Relaxed structures from a DFT study of these cases:
- a C vacancy with 2 N in place of 2 Si beside it near the interface of SiO2 on the polar faces of 4H-SiC
- a C vacancy near the interface of SiO2 on the polar faces of 4H-SiC

They can include metastable forms and reference structures, such as a clean host or a free molecule. Learned potentials proposed many of the starting structures, and made any amorphous part.

A periodic cell (C90H8N2O63Si118, charge +2, net moment 2 μB), relaxed in r2SCAN:
281
Lattice="11.0972 0 0 -0.4268 11.089 0 -0.8096 0.6209 25.9901" pbc="T T T"
C 4.072 4.614 0.515
C 3.183 7.606 0.631
C 7.976 1.02 0.746
C 4.945 1.615 0.659
C 0.986 5.281 0.737
C 6.169 6.842 0.708
C 8.287 9.009 0.703
C 10.866 0.094 0.768
C 1.9 2.363 0.775
C 10.028 3.03 0.793
C 7.047 3.869 0.788
C 9.198 6.048 0.825
C 0.198 8.268 0.815
C 5.319 9.796 0.792
C 2.332 10.541 0.769
Si 3.641 2.879 1.239
Si 2.768 5.835 1.171
Si 5.75 5.109 1.294
Si 7.866 7.302 1.35
Si 4.89 8.064 1.333
Si 1.911 8.799 1.345
Si 7.049 10.301 1.272
Si 1.474 0.641 1.382
Si 6.61 2.154 1.351
Si 0.618 3.559 1.388
Si 8.753 4.296 1.392
Si -0.21 6.564 1.443
Si 9.996 9.481 1.373
Si 4.048 11.023 1.365
Si 9.65 1.345 1.498
C 2.767 5.825 3.141
C 6.613 2.13 3.25
C 3.638 2.878 3.182
C 5.745 5.09 3.207
C 7.892 7.298 3.243
C 4.894 8.051 3.229
C 1.923 8.786 3.245
C 7.051 10.291 3.204
C 1.488 0.648 3.274
C 9.622 1.367 3.344
C 0.634 3.589 3.279
C 8.753 4.335 3.276
C -0.203 6.549 3.306
C 10.019 9.501 3.267
C 4.054 11.015 3.256
Si 5.331 3.366 3.846
Si 2.356 4.108 3.823
Si 4.467 6.319 3.828
Si 6.609 8.549 3.836
Si 6.19 0.408 3.865
Si 3.204 1.156 3.861
Si 0.231 1.873 3.928
Si 8.318 2.611 3.893
Si 10.459 4.822 3.903
Si 7.456 5.572 3.856
Si 1.515 7.056 3.859
Si 9.599 7.784 3.888
Si 3.624 9.286 3.869
Si 0.638 10.006 3.883
Si 8.745 10.729 3.899
C 2.359 4.111 5.748
C 4.475 6.321 5.749
C 6.609 8.543 5.747
C 6.194 0.398 5.78
C 3.212 1.15 5.785
C 0.228 1.873 5.818
C 8.321 2.608 5.79
C 5.34 3.358 5.766
C 10.454 4.825 5.8
C 7.461 5.572 5.762
C 1.512 7.063 5.772
C 9.604 7.787 5.779
C 3.629 9.284 5.783
C 0.645 10.012 5.791
C 8.747 10.732 5.79
Si 1.511 0.644 6.417
Si 9.605 1.369 6.39
Si 6.616 2.117 6.384
Si 3.633 2.88 6.373
Si 0.659 3.607 6.393
Si 8.734 4.336 6.394
Si 5.754 5.089 6.372
Si 2.78 5.83 6.387
Si -0.2 6.56 6.379
Si 7.886 7.305 6.36
Si 4.907 8.045 6.376
Si 1.928 8.791 6.408
Si 10.034 9.509 6.397
Si 7.041 10.252 6.396
Si 4.065 11.002 6.397
C 7.883 7.306 8.242
C 1.526 0.65 8.335
C 9.608 1.364 8.273
C 6.628 2.091 8.32
C 3.633 2.887 8.291
C 0.665 3.607 8.286
C 8.724 4.324 8.308
C 5.748 5.084 8.278
C 2.77 5.836 8.295
C -0.197 6.564 8.264
C 4.908 8.045 8.285
C 1.935 8.807 8.335
C 10.042 9.514 8.29
C 7.045 10.251 8.299
C 4.085 10.991 8.357
Si 4.911 1.652 8.849
Si 9.175 6.091 8.836
Si 7.931 0.859 8.941
Si 1.943 2.389 8.943
Si 10.059 3.077 8.861
Si 6.976 3.817 8.898
Si 4.043 4.614 8.924
Si 1.065 5.332 8.921
Si 6.189 6.811 8.892
Si 3.208 7.557 8.928
Si 0.218 8.281 8.914
Si 8.334 9.011 8.9
Si 5.369 9.74 8.946
Si -0.627 11.238 8.911
Si 2.389 10.53 8.968
N 8.06 0.704 10.711
C 10.059 3.032 10.727
C 9.151 6.065 10.682
N 5.512 9.635 10.724
C 6.886 3.704 10.83
C 4.03 4.64 10.828
C 1.053 5.327 10.838
C 6.186 6.814 10.792
C 3.225 7.586 10.838
C 0.208 8.265 10.809
C 8.342 8.994 10.793
C -0.613 11.241 10.805
C 2.013 2.393 10.854
C 2.447 10.516 10.974
Si 8.736 4.29 11.114
Si 9.572 1.355 11.417
Si 5.717 5.131 11.433
Si -0.271 6.527 11.418
Si 7.899 7.271 11.395
Si 4.942 8.089 11.438
Si 10.035 9.513 11.405
Si 7.065 10.238 11.351
Si 1.466 0.718 11.458
Si 3.768 2.935 11.548
Si 0.635 3.602 11.482
Si 2.755 5.851 11.478
Si 1.891 8.735 11.477
C 6.2 2.789 11.734
C 3.437 10.989 11.856
C 8.711 4.369 12.826
C 6.521 2.307 13.112
C 6.958 10.327 13.227
C 3.879 10.974 13.203
C 1.416 0.694 13.29
C 5.772 5.138 13.296
C -0.322 6.53 13.319
C 7.872 7.289 13.287
C 1.823 8.783 13.329
C 9.977 9.565 13.268
C 9.524 1.451 13.388
C 0.535 3.626 13.424
C 2.755 5.877 13.383
C 4.895 8.104 13.379
C 3.56 2.946 13.501
Si 6.09 0.516 13.739
Si 8.315 2.895 13.817
Si 7.603 5.463 13.814
Si 10.161 4.796 13.872
Si 4.521 6.347 13.944
Si 1.37 7.062 13.941
Si 9.561 7.823 13.863
Si 6.631 8.564 13.944
Si 0.561 10.047 13.916
Si 8.673 10.792 13.903
Si 3.066 1.208 13.975
Si 0.165 1.885 14.011
Si 5.288 3.489 13.996
Si 3.491 9.175 14.048
Si 2.204 4.218 14.072
C 8.659 4.391 15.145
O 5.961 0.639 15.358
H 1.203 7.14 15.384
O 9.5 7.972 15.485
O 8.669 10.553 15.527
O 2.937 0.978 15.584
O 5.535 3.672 15.604
O 4.771 6.215 15.562
O 6.957 8.615 15.563
O 0.618 10.214 15.553
O 0.406 1.668 15.657
O 1.938 4.487 15.677
O 3.305 8.943 15.657
Si 8.454 9.047 16.132
Si 1.491 0.541 16.248
H 8.619 4.393 16.231
Si 5.172 4.968 16.539
Si 6.159 0.787 16.988
H 10.386 1.828 17.125
Si 2.362 5.139 17.119
O 2.396 6.755 17.084
Si 3.038 8.243 17.134
O 7.427 1.757 17.225
O 3.854 4.583 17.38
O 5.972 10.387 17.6
O 4.854 1.485 17.658
O 6.253 5.359 17.654
O 8.756 9.009 17.686
O 1.63 0.433 17.837
O 4.499 8.153 17.788
O 9.967 1.532 17.942
O 2.048 9.123 18.05
Si 8.542 2.146 18.349
O 1.475 4.591 18.344
O 8.648 3.775 18.463
Si 5.564 9.105 18.533
O 8.924 6.492 18.644
Si 8.384 8.004 18.907
O 6.771 8.117 18.948
Si 1.46 10.337 18.957
Si 4.554 2.237 19.08
O 2.993 2.624 19.227
O 5.506 3.498 19.321
Si 5.879 5.064 19.255
Si 8.69 5.082 19.437
O 8.098 1.44 19.736
Si 1.876 3.697 19.66
H 4.813 5.929 19.748
O 0.049 10.027 19.657
O 4.908 9.656 19.879
O 7.229 5.255 20.122
O 4.966 1.202 20.234
O 0.532 2.968 20.189
O 2.516 10.673 20.15
O 9.034 8.582 20.251
O 9.815 4.857 20.563
Si 4.075 10.804 20.628
Si 10.066 9.691 20.816
O 2.43 4.64 20.883
Si 8.634 1.17 21.242
Si -0.529 3.596 21.261
O 9.217 10.986 21.28
O 9.488 2.483 21.68
O 1.061 6.702 21.758
O -0.257 9.02 22.071
O 7.333 0.943 22.196
Si 1.64 5.241 22.178
O 4.527 10.68 22.175
O 0.38 4.223 22.471
Si 0.195 7.639 22.758
Si 5.622 11.508 23.056
O 9.978 6.784 23.212
O 2.52 5.48 23.519
O 5.218 1.533 23.85
O 1.146 7.926 24.046
O 8.843 4.449 24.115
O 4.127 3.682 24.236
O 9.778 2.016 24.312
O 5.082 5.971 24.319
O 3.949 8.168 24.274
O 6.695 8.216 24.293
O 2.416 10.112 24.348
O 8.719 10.36 24.339
O 6.167 10.617 24.278
O 0.012 11.212 24.343
O 2.619 1.581 24.387
Si 9.608 5.863 24.48
Si 3.681 5.156 24.607
Si 4.081 2.187 24.759
Si 5.331 7.493 24.823
Si 2.454 8.552 24.764
Si 7.325 9.65 24.83
Si 1.511 11.305 24.91
Si 9.644 11.61 24.884
Si 8.813 3.104 25.047
O 7.463 2.116 25.339
O -0.075 5.645 25.298
O 8.575 6.755 25.371
H 1.01 2.997 25.669
H 6.268 4.477 25.682
H -0.628 8.836 25.709
H 4.478 10.43 25.688

A periodic cell (C90H8N2O63Si118, charge -2, net moment 2 μB), relaxed in r2SCAN:
281
Lattice="11.0972 0 0 -0.4268 11.089 0 -0.8096 0.6209 25.9901" pbc="T T T"
C 4.063 4.613 0.513
C 3.174 7.605 0.632
C 7.967 1.019 0.746
C 4.939 1.612 0.655
C 0.977 5.279 0.737
C 6.16 6.84 0.707
C 8.277 9.009 0.701
C 10.855 0.092 0.766
C 1.891 2.36 0.768
C 10.019 3.029 0.788
C 7.038 3.867 0.784
C 9.188 6.045 0.822
C 0.188 8.266 0.81
C 5.311 9.794 0.788
C 2.323 10.539 0.766
Si 2.758 5.833 1.188
Si 3.631 2.875 1.253
Si 5.742 5.106 1.309
Si 4.881 8.064 1.348
Si 7.038 10.3 1.29
Si 1.465 0.64 1.394
Si 6.603 2.152 1.364
Si 0.609 3.556 1.398
Si 8.742 4.295 1.404
Si 7.858 7.3 1.362
Si 1.9 8.797 1.358
Si 9.988 9.478 1.386
Si 4.041 11.02 1.377
Si 9.638 1.344 1.509
Si -0.22 6.562 1.451
C 2.758 5.825 3.131
C 6.603 2.126 3.244
C 3.627 2.876 3.172
C 5.735 5.087 3.202
C 7.883 7.295 3.238
C 4.885 8.049 3.226
C 1.914 8.785 3.24
C 7.042 10.289 3.202
C 4.045 11.012 3.249
C 1.477 0.645 3.267
C 9.61 1.366 3.339
C 0.62 3.586 3.268
C 8.741 4.331 3.271
C -0.213 6.548 3.299
C 10.008 9.498 3.262
Si 2.342 4.109 3.832
Si 4.458 6.316 3.845
Si 6.178 0.407 3.887
Si 3.195 1.152 3.878
Si 0.22 1.871 3.942
Si 8.304 2.608 3.916
Si 5.321 3.361 3.865
Si 10.447 4.82 3.916
Si 7.445 5.569 3.873
Si 1.505 7.055 3.875
Si 9.59 7.781 3.904
Si 6.6 8.546 3.854
Si 3.615 9.286 3.891
Si 0.629 10.004 3.899
Si 8.736 10.728 3.915
C 2.34 4.115 5.719
C 4.467 6.316 5.742
C 6.602 8.539 5.743
C 6.182 0.393 5.774
C 3.2 1.146 5.769
C 0.216 1.871 5.808
C 8.303 2.603 5.789
C 5.327 3.352 5.753
C 10.44 4.825 5.79
C 7.45 5.568 5.755
C 1.503 7.063 5.765
C 9.595 7.785 5.777
C 3.622 9.286 5.778
C 0.636 10.008 5.783
C 8.738 10.73 5.785
Si 1.504 0.643 6.439
Si 9.592 1.371 6.411
Si 6.591 2.108 6.434
Si 3.61 2.882 6.387
Si 0.648 3.608 6.404
Si 8.721 4.33 6.417
Si 5.744 5.076 6.396
Si 2.77 5.824 6.403
Si -0.207 6.557 6.397
Si 7.876 7.299 6.381
Si 4.896 8.042 6.395
Si 1.925 8.792 6.433
Si 10.027 9.508 6.417
Si 7.029 10.252 6.414
Si 4.054 11.008 6.447
C 3.59 2.899 8.22
C 7.877 7.299 8.243
C 1.515 0.643 8.314
C 9.593 1.363 8.271
C 6.59 2.077 8.317
C 0.645 3.609 8.267
C 8.713 4.32 8.297
C 5.745 5.068 8.266
C 2.766 5.832 8.283
C -0.202 6.563 8.262
C 4.905 8.039 8.277
C 1.935 8.808 8.327
C 10.036 9.512 8.287
C 7.04 10.247 8.29
C 4.077 11.004 8.345
Si 10.047 3.08 8.874
Si 6.958 3.781 8.946
Si 4.036 4.583 8.946
Si 1.068 5.322 8.928
Si 9.171 6.077 8.85
Si 6.179 6.79 8.912
Si 3.205 7.55 8.939
Si 0.227 8.285 8.926
Si 8.328 9.007 8.913
Si -0.629 11.243 8.931
Si 7.899 0.868 8.95
Si 4.826 1.699 9.021
Si 1.93 2.388 8.955
Si 5.351 9.752 8.954
Si 2.402 10.547 9.023
N 8.062 0.683 10.698
C 10.05 3.035 10.726
C 9.17 6.057 10.687
N 5.548 9.603 10.698
C 1.977 2.366 10.814
C 6.899 3.71 10.831
C 4.067 4.543 10.801
C 1.071 5.313 10.827
C 6.192 6.79 10.795
C 3.241 7.565 10.831
C 0.248 8.281 10.806
C 8.355 8.98 10.794
C -0.632 11.238 10.811
C 2.453 10.603 10.961
Si 8.701 4.271 11.126
Si 4.116 2.383 11.346
Si 7.067 10.228 11.35
Si 1.498 0.702 11.446
Si 9.572 1.352 11.407
Si 5.73 5.056 11.419
Si -0.234 6.526 11.409
Si 7.903 7.253 11.39
Si 4.96 8.072 11.417
Si 10.052 9.513 11.399
Si 0.682 3.561 11.459
Si 2.817 5.763 11.451
Si 1.965 8.822 11.452
C 3.92 0.346 11.815
C 6.136 2.665 11.753
C 8.74 4.357 12.838
C 6.556 2.288 13.222
C 6.986 10.31 13.226
C 1.437 0.689 13.308
C 5.796 5.12 13.302
C -0.285 6.527 13.31
C 7.897 7.276 13.286
C 1.864 8.796 13.313
C 10.003 9.552 13.267
C 3.915 11.04 13.279
C 9.539 1.446 13.38
C 0.566 3.615 13.418
C 2.786 5.856 13.361
C 4.915 8.1 13.358
C 3.587 2.924 13.612
Si 6.098 0.512 13.758
Si 8.308 2.881 13.824
Si 7.619 5.444 13.807
Si 9.591 7.81 13.844
Si 10.199 4.779 13.858
Si 4.543 6.336 13.907
Si 1.427 7.063 13.891
Si 6.647 8.557 13.913
Si 0.597 10.052 13.897
Si 8.694 10.786 13.878
Si 3.126 1.2 14.007
Si 0.185 1.873 13.985
Si 5.299 3.454 13.999
Si 2.273 4.167 14.042
Si 3.544 9.267 13.974
C 8.706 4.394 15.148
H 1.26 7.149 15.337
O 6.031 0.563 15.414
O 9.516 7.958 15.482
O 8.687 10.547 15.521
O 2.909 0.974 15.648
O 5.594 3.708 15.638
O 4.763 6.244 15.555
O 6.964 8.607 15.557
O 3.357 8.998 15.621
O 0.61 10.187 15.558
O 0.354 1.644 15.664
O 1.938 4.529 15.666
Si 8.463 9.037 16.092
Si 1.464 0.532 16.223
H 8.675 4.421 16.234
Si 5.185 4.997 16.511
Si 6.181 0.791 16.993
H 10.359 1.746 17.06
Si 2.383 5.182 17.071
O 2.419 6.801 17.094
Si 3.075 8.287 17.06
O 7.422 1.792 17.265
O 3.871 4.631 17.395
O 4.868 1.485 17.676
O 6.245 5.407 17.669
O 8.741 9 17.669
O 6.024 10.429 17.698
O 1.56 0.434 17.84
O 4.521 8.189 17.771
O 9.982 1.574 17.94
O 2.104 9.156 18.037
Si 8.556 2.166 18.347
O 1.501 4.65 18.334
O 8.651 3.789 18.517
Si 5.567 9.123 18.545
O 8.918 6.505 18.676
Si 8.373 8.022 18.894
Si 1.467 10.348 18.92
O 6.765 8.133 19
Si 4.554 2.258 19.065
O 2.991 2.642 19.23
Si 5.853 5.095 19.239
O 5.493 3.523 19.342
Si 8.661 5.102 19.463
Si 1.884 3.74 19.623
O 8.128 1.453 19.747
O 0.08 9.991 19.669
H 4.793 5.949 19.766
O 4.883 9.651 19.901
O 7.197 5.278 20.138
O 2.504 10.71 20.142
O 4.959 1.229 20.242
O 0.527 3.028 20.164
O 9.031 8.598 20.245
O 9.776 4.884 20.613
Si 4.063 10.827 20.613
Si 10.078 9.687 20.806
O 2.437 4.654 20.881
Si 8.658 1.175 21.242
Si -0.529 3.621 21.253
O 9.242 10.992 21.287
O 9.519 2.482 21.689
O 1.055 6.705 21.76
O -0.273 9.013 22.083
O 7.351 0.95 22.198
Si 1.647 5.246 22.172
O 4.519 10.709 22.17
O 0.389 4.229 22.47
Si 0.185 7.634 22.764
Si 5.624 11.524 23.047
O 9.968 6.776 23.212
O 2.521 5.49 23.516
O 5.226 1.554 23.845
O 1.139 7.918 24.049
O 8.841 4.439 24.106
O 4.103 3.681 24.229
O 9.771 2.013 24.313
O 5.072 5.971 24.314
O 3.936 8.164 24.274
O 6.677 8.223 24.29
O 2.395 10.102 24.341
O 8.708 10.362 24.337
O 6.161 10.621 24.262
O 0.005 11.217 24.341
O 2.626 1.564 24.375
Si 9.598 5.856 24.484
Si 3.671 5.157 24.619
Si 4.079 2.187 24.766
Si 5.319 7.491 24.834
Si 2.443 8.546 24.778
Si 7.312 9.656 24.838
Si 1.504 11.301 24.919
Si 9.637 11.608 24.896
Si 8.807 3.1 25.055
O 7.457 2.113 25.332
O -0.084 5.65 25.292
O 8.553 6.74 25.361
H 1.001 2.994 25.663
H 6.26 4.473 25.68
H -0.638 8.838 25.705
H 4.473 10.427 25.685

A periodic cell (C90H8N2O63Si118, charge +4), relaxed in HSE06:
281
Lattice="11.0972 0 0 -0.4268 11.089 0 -0.8096 0.6209 25.9901" pbc="T T T"
C 4.058 4.615 0.523
C 3.168 7.61 0.643
C 4.936 1.617 0.677
C 0.972 5.284 0.744
C 6.154 6.846 0.726
C 8.272 9.018 0.721
C 10.853 0.103 0.789
C 7.965 1.03 0.76
C 1.89 2.367 0.794
C 10.015 3.034 0.817
C 7.033 3.873 0.807
C 9.188 6.053 0.83
C 0.186 8.275 0.833
C 5.308 9.802 0.81
C 2.32 10.546 0.788
Si 3.632 2.882 1.246
Si 2.755 5.837 1.175
Si 5.735 5.113 1.3
Si 4.875 8.069 1.341
Si 7.037 10.312 1.283
Si 1.461 0.646 1.395
Si 6.597 2.159 1.367
Si 0.607 3.564 1.4
Si 8.74 4.302 1.403
Si 7.854 7.306 1.354
Si 1.9 8.804 1.355
Si 9.982 9.487 1.383
Si 4.036 11.028 1.376
Si 9.637 1.35 1.516
Si -0.222 6.569 1.451
C 3.627 2.882 3.195
C 5.732 5.093 3.221
C 2.758 5.829 3.15
C 4.881 8.056 3.244
C 7.038 10.298 3.22
C 1.476 0.652 3.29
C 6.599 2.135 3.271
C 0.623 3.593 3.295
C 8.739 4.339 3.292
C -0.213 6.554 3.318
C 7.881 7.303 3.253
C 1.914 8.791 3.259
C 10.006 9.507 3.28
C 4.043 11.021 3.274
C 9.607 1.373 3.366
Si 2.346 4.113 3.822
Si 4.456 6.324 3.829
Si 6.598 8.556 3.835
Si 6.177 0.414 3.872
Si 3.192 1.162 3.863
Si 0.219 1.878 3.93
Si 8.302 2.616 3.9
Si 5.318 3.371 3.85
Si 10.447 4.828 3.9
Si 7.442 5.578 3.854
Si 1.506 7.059 3.856
Si 9.588 7.788 3.885
Si 3.615 9.293 3.873
Si 0.626 10.009 3.881
Si 8.732 10.733 3.903
C 6.181 0.403 5.801
C 3.198 1.155 5.796
C 0.213 1.877 5.827
C 8.301 2.612 5.81
C 5.325 3.362 5.782
C 2.349 4.115 5.753
C 10.444 4.832 5.801
C 7.45 5.577 5.768
C 4.469 6.324 5.761
C 1.506 7.066 5.773
C 9.594 7.791 5.782
C 6.6 8.55 5.753
C 3.622 9.294 5.798
C 0.634 10.014 5.795
C 8.733 10.736 5.798
Si 7.876 7.312 6.347
Si 1.496 0.645 6.4
Si 9.589 1.371 6.382
Si 6.592 2.12 6.391
Si 3.616 2.884 6.37
Si 0.647 3.614 6.374
Si 8.727 4.344 6.373
Si 5.747 5.091 6.362
Si 2.772 5.833 6.377
Si -0.206 6.567 6.362
Si 4.901 8.051 6.369
Si 1.92 8.793 6.388
Si 10.022 9.512 6.386
Si 7.031 10.255 6.394
Si 4.053 11.015 6.399
C 7.877 7.312 8.238
C 1.507 0.648 8.336
C 9.589 1.368 8.273
C 3.607 2.891 8.296
C 0.647 3.618 8.269
C 8.73 4.335 8.307
C 5.751 5.081 8.296
C 2.768 5.839 8.293
C -0.197 6.573 8.255
C 4.904 8.049 8.286
C 1.93 8.803 8.328
C 10.032 9.517 8.286
C 7.035 10.256 8.307
C 6.593 2.094 8.373
C 4.074 11.013 8.397
Si 10.053 3.079 8.836
Si 7.006 3.824 8.837
Si 9.179 6.11 8.809
Si 7.914 0.862 8.939
Si 4.856 1.679 8.93
Si 1.903 2.397 8.91
Si 4.033 4.614 8.907
Si 1.061 5.338 8.901
Si 6.188 6.817 8.878
Si 3.208 7.556 8.909
Si 0.212 8.29 8.892
Si 8.327 9.015 8.885
Si 5.362 9.742 8.946
Si 2.372 10.521 8.903
Si -0.649 11.239 8.894
N 8.038 0.719 10.725
C 10.043 3.038 10.706
C 9.174 6.102 10.662
N 5.517 9.623 10.726
C 1.907 2.405 10.818
C 6.938 3.691 10.849
C 4.033 4.605 10.816
C 1.055 5.334 10.822
C 6.194 6.795 10.781
C 3.234 7.582 10.825
C 0.221 8.292 10.793
C 8.344 8.995 10.781
C -0.639 11.243 10.792
C 2.465 10.559 10.972
Si 8.832 4.351 11.098
Si 7.069 10.227 11.336
Si 1.411 0.742 11.444
Si 9.561 1.362 11.411
Si 3.629 2.866 11.419
Si 5.693 5.141 11.428
Si -0.246 6.551 11.4
Si 7.904 7.278 11.382
Si 4.953 8.082 11.423
Si 10.029 9.519 11.391
Si 0.603 3.617 11.461
Si 2.762 5.84 11.459
Si 1.899 8.703 11.469
C 6.674 2.781 11.784
C 3.383 10.864 11.894
C 8.736 4.383 12.808
C 6.566 2.289 13.06
C 3.901 11.009 13.142
C 9.984 9.57 13.249
C 6.978 10.312 13.212
C 1.414 0.695 13.262
C 5.794 5.13 13.264
C -0.306 6.546 13.294
C 7.884 7.287 13.267
C 1.831 8.786 13.311
C 9.525 1.458 13.389
C 3.574 2.92 13.431
C 0.537 3.634 13.394
C 2.771 5.875 13.36
C 4.911 8.099 13.367
Si 6.136 0.476 13.73
Si 7.627 5.476 13.798
Si 9.572 7.832 13.846
Si 8.419 2.943 13.859
Si 5.276 3.505 13.946
Si 10.195 4.827 13.858
Si 4.533 6.335 13.93
Si 1.382 7.055 13.927
Si 6.652 8.553 13.937
Si 0.56 10.055 13.907
Si 8.689 10.787 13.904
Si 3.044 1.216 13.967
Si 0.179 1.896 14.01
Si 2.21 4.217 14.042
Si 3.489 9.107 14.049
C 8.706 4.437 15.132
O 5.983 0.675 15.32
H 1.218 7.143 15.369
O 5.551 3.655 15.538
O 4.814 6.192 15.529
O 9.517 7.965 15.46
O 6.979 8.599 15.542
O 0.609 10.228 15.531
O 8.677 10.533 15.512
O 2.936 0.954 15.559
O 0.446 1.693 15.617
O 1.941 4.492 15.633
O 3.313 8.94 15.64
Si 8.472 9.03 16.125
Si 1.468 0.555 16.243
H 8.675 4.422 16.217
Si 5.19 4.938 16.512
Si 6.205 0.786 16.979
O 2.419 6.745 17.029
Si 2.373 5.132 17.085
Si 3.035 8.238 17.137
O 7.532 1.68 17.188
O 3.858 4.553 17.312
O 5.962 10.371 17.549
O 4.925 1.527 17.633
O 6.263 5.312 17.626
O 8.776 8.98 17.669
O 4.49 8.167 17.782
O 1.193 11.508 17.827
O 10.013 1.547 17.966
O 2.015 9.105 18.015
O 1.493 4.599 18.31
Si 8.567 2.128 18.368
O 8.646 3.758 18.447
H -0.356 1.831 18.529
Si 5.574 9.107 18.52
O 8.924 6.469 18.625
Si 8.391 7.98 18.894
O 6.779 8.112 18.906
Si 1.452 10.313 18.951
Si 4.558 2.243 19.064
O 2.992 2.624 19.172
Si 5.88 5.064 19.242
O 5.481 3.511 19.332
Si 8.688 5.064 19.425
Si 1.89 3.704 19.629
O 8.047 1.459 19.748
H 4.819 5.958 19.695
O 0.045 10.031 19.658
O 4.942 9.672 19.864
O 0.523 2.962 20.108
O 7.229 5.251 20.102
O 2.529 10.633 20.119
O 4.939 1.195 20.206
O 9.042 8.554 20.23
O 9.809 4.823 20.547
Si 4.08 10.795 20.617
Si 10.056 9.667 20.813
O 2.428 4.631 20.855
Si 8.613 1.15 21.239
Si -0.521 3.569 21.234
O 9.181 10.955 21.243
O 9.524 2.435 21.649
O 1.055 6.676 21.762
O -0.267 8.992 22.06
O 7.326 0.942 22.204
Si 1.647 5.22 22.165
O 4.526 10.685 22.161
O 0.406 4.176 22.427
Si 0.195 7.62 22.761
Si 5.613 11.506 23.06
O 9.984 6.766 23.231
O 2.522 5.443 23.507
O 5.203 1.52 23.858
O 1.153 7.919 24.04
O 8.831 4.451 24.145
O 9.747 2.017 24.33
O 4.147 3.681 24.263
O 5.066 5.98 24.336
O 3.94 8.182 24.295
O 6.687 8.216 24.324
O 6.158 10.614 24.279
O 2.611 1.589 24.411
O 2.393 10.118 24.366
O 8.71 10.363 24.368
O -0.002 11.232 24.367
Si 9.599 5.862 24.501
Si 3.676 5.151 24.61
Si 4.077 2.184 24.771
Si 5.316 7.5 24.838
Si 2.442 8.558 24.771
Si 7.313 9.655 24.844
Si 1.498 11.316 24.926
Si 9.628 11.618 24.904
Si 8.794 3.105 25.071
O -0.091 5.644 25.328
O 7.447 2.123 25.378
O 8.576 6.756 25.395
H 1 2.997 25.689
H 6.252 4.479 25.702
H -0.638 8.846 25.728
H 4.469 10.436 25.706
